First-principles data

| crystal | space group | functional | result |
|---|---|---|---|
| TlFe2Cl8 | C2/m | r2SCAN+U+rVV10 | average net Bader charge per Tl atom 1.10 e; average net Bader charge per Fe atom 1.59 e; average net Bader charge per Cl atom -0.53 e |
| Na3AsS3 | P213 | r2SCAN meta-GGA | average net Bader charge per Na atom 0.86 e; average net Bader charge per As atom 0.77 e; average net Bader charge per S atom -1.12 e |